Calculated properties

LAK on r2SCAN geometries run on a-InGaZnO4 obtained at a quenching rate of 270 K ps⁻¹, O atom (bonded to 2 Ga and 1 Zn at 1.78 to 2.09 Å), quenched sample no. 1, free of defects (remark: such values missed their lab check; a learned potential made the glass) finished: quadrupole coupling C_Q of ¹⁷O = 4.42 MHz